Computed values

r2SCAN+rVV10 gives the etch step (*Ge)GeF3 + HF(g) + HF(g) → *GeH + GeF4(g) + HF(g) (HF breaking the last Ge-Ge back bond, with a second HF as the proton's relay; once the site has reacted with 2 HF) on Ge(111):H (1 H per top Ge) (1.25 nm² surface cell) (remark: other bonds change too) a zero-point correction to the activation barrier (from the adsorbed state) of -0.18 eV and a zero-point correction to the transition-state energy (relative to the separated reactants) of -0.03 eV.
r2SCAN+rVV10 predicts that the reaction Si-H* + Al(iBu)3 → Si-Al(iBu)2* + isobutane (ligand exchange on a hydrogen-ended surface) on H:Si(100)-2×1 with both atoms of every dimer singly terminated (1.18 nm² supercell) (remark: crowded by its periodic images) has a zero-point correction to the activation barrier (from the adsorbed state) of -0.02 eV and a zero-point correction to the transition-state energy (relative to the separated reactants) of -0.03 eV.
r2SCAN+rVV10 gives the reaction BCl3 → BCl2* + Cl* (dissociative adsorption) on adsorbate-free Ta(110) (1.23 nm² surface cell) a zero-point correction to the activation barrier (from the adsorbed state) of -0.02 eV, a zero-point correction to the transition-state energy (relative to the separated reactants) of -0.03 eV, a zero-point correction to the adsorption energy before reaction of -0.01 eV and a zero-point correction to the reaction energy (from the separated reactants to the product) of -0.03 eV.